Task: estimate the DFT (PBE) result for ZnCdO2 (space group P4/mmm).
Answer: density ρ 7.232 g/cc, average nearest-neighbor distance 2.287 angstrom, mean nearest-neighbour (NN) distance of cadmium for a coordination number of 6 2.292 angstrom and mean nearest-neighbour (NN) distance of zinc for a coordination number of 6 2.292 angstrom

Q: What does PET-OMat-S (machine-learned potential) give for orthorhombic Ga2Al2P3N (space group Fmm2)?
A: The bulk modulus K is 93 GPa.

Task: estimate the DFT (PBE) result for CaF2-type NiSi2.
Answer: D(E) averaged from about 0.2 eV below to about 0.2 eV above EF 0.296 states/eV per atom and ⟨vF⟩ 6.689 10⁵ m/s

Q: What does SevenNet-l3i5 (machine-learned potential) give for the (11-20) face of rhombohedral CsBiF6 (space group R-3) (8.0 Å film)?
A: The surface energy γ is 0.05 J/m^2.

Task: estimate the DFT (PBE) result for a 2D sheet of ZrSSe.
Answer: electron affinity χ 5.18 eV

Task: estimate the DFT (PBE) result for the (11-20) face of hexagonal Sb2InP3 (space group P-6m2) (7.0 Å film).
Answer: D(E) averaged from about 0.2 eV below to about 0.2 eV above EF 0.301 states/eV per atom

Q: What does PET-OMat-S (machine-learned potential) give for orthorhombic Ir2Pd3 (space group Immm)?
A: The formation energy is 0.14 eV/atom.

Q: What does DFT (PBEsol) give for a neutral Al vacancy (site 2 of 5) in TaMnAl10 (space group P312) (36-atom cell)?
A: The D(E) averaged from about 0.4 eV below to about 0.4 eV above EF is 0.406 states/eV per atom, the net μ_spin per cell is 0.001 Bohr magnetons and the largest atomic spin magnetic moment is 0.000 Bohr magnetons.

Task: estimate the PBE+D3(BJ) result for a sheet of GaSe (space group P-6m2) (4 layers).
Answer: electron affinity χ 4.08 eV
Experiment gives GaSe (phase not stated) an electron affinity of 3.35 eV.

Q: What does DFT (PBEsol) give for the (100) face of orthorhombic ZrNiSi2 (space group Pmn2_1) (7.7 Å film)?
A: The D(E) averaged from about 0.2 eV below to about 0.2 eV above EF is 0.343 states/eV per atom.

Task: estimate the optB88-vdW result for the (11-20) face of rhombohedral NbSiC2 (space group R3m) (9.6 Å film).
Answer: vacuum work function 4.30 eV

Task: estimate the DFT (PBEsol) result for the (010) face of orthorhombic ordered Hf0.5Zr0.5C (space group Pmmn) (7.0 Å film).
Answer: vacuum work function 3.96 eV

Q: What does DFT (PBEsol) give for the (100) face of rutile CrO2 (4.4 Å film)?
A: The magnetic moment per atom is 0.67 μ_B/atom.

Q: What does r2SCAN+D3(BJ) give for the Cl_Se defect (site 1 of 4) in monoclinic SiSe2 (space group P2_1/c) (3.12% Cl)?
A: The net μ_spin per cell is 1.001 Bohr magnetons and the largest atomic spin magnetic moment is 0.255 Bohr magnetons.

Q: What does DFT (PBE) give for SiGe7 (space group P-43m)?
A: The average volume per atom is 23.5 Å³ per atom.

Q: What does TPSS give for the neutral B_Ga defect in trigonal GaBN2 (space group P3m1) (36-atom cell, from the pure elements) (remark: doubtful: it includes the strain energy of another functional's geometry)?
A: The formation energy is -1.90 eV.